DFT results

| crystal | symmetry | theory | film's extinction coefficient k at 365 nm | film's refractive index n at 365 nm |
|---|---|---|---|---|
| Sc$_4$AlP$_5$ | I4/m | r2SCAN, with independent particles | 2.14 | 2.98 |